DFT results

rVV10 run on RhCo3 (P-6m2), on the lattice of FeCo3 finished: mean density of states in a window of roughly ±0.2 eV centred on E_F = 1.152 states/eV per atom, avg. Fermi velocity v_F = 2.912 10⁵ m/s, degree of spin polarisation around E_F = -19.11 %, maximum local spin moment = 1.720 Bohr magnetons